formula; symmetry; theory; remark; largest atomic moment [μB]; magnetisation [T]
SnVO4; P-1; r2SCAN+U; the magnetic order is undecided; 0.81; 0.18